Calculated properties

1. MnPdAuZn (I-4m2): DFT (r2SCAN) DOS at EF 0.41 per eV per atom
2. MgPt3Si2 (C2/m): DFT (r2SCAN) DOS at EF 0.28 per eV per atom
3. MnFeGe (Pnma): DFT (r2SCAN) DOS at EF 0.48 per eV per atom
4. La2Ni3IrSn4 (P-4m2): DFT (r2SCAN) DOS at EF 0.53 per eV per atom
5. Ir3Sn7 (Im-3m): DFT (r2SCAN) DOS at EF 0.090 per eV per atom
6. gamma2-AuZn3: DFT (r2SCAN) DOS at EF 0.25 per eV per atom
7. Y4Ni2Zn3 (P2/m): DFT (r2SCAN) DOS at EF 0.63 per eV per atom
8. Nb2PtAl (P4/mmm): DFT (r2SCAN) DOS at EF 0.67 per eV per atom
9. La12Ni5Al (Immm): DFT (r2SCAN) DOS at EF 0.88 per eV per atom
10. Ti10Si3Sb3 (P-62m): DFT (r2SCAN) DOS at EF 0.76 per eV per atom
11. ScCo3Ga2 (P6/mmm): DFT (r2SCAN) DOS at EF 0.60 per eV per atom
12. Li2PdPtH6 (R-3): DFT (r2SCAN) DOS at EF 0.11 per eV per atom
13. Gd3Co2Ge3 (Cmcm): DFT (r2SCAN) DOS at EF 0.32 per eV per atom
14. Ba6Ag2AuO (P2_1/c): DFT (r2SCAN) DOS at EF 0.62 per eV per atom
15. Er6MnTe2 (P-62m): r²SCAN+rVV10 DOS at EF 0.52 per eV per atom
16. CrPd5Ag2 (I4/mmm): DFT (r2SCAN) DOS at EF 0.79 per eV per atom